crystal	space group	functional	remark	energy of mixing from Sr2HfTiO6 and Pb2HfTiO6 in the I4/m structure [meV/atom]
tetragonal SrPbHfTiO6	I-4	DFT-PBE	doubtful: the cell and its end members may not have kept one structure	-0.837